- TiAlCu2 [P4mm]: EAM (force field) (remark: without LO-TO splitting) top optical phonon 278 cm-1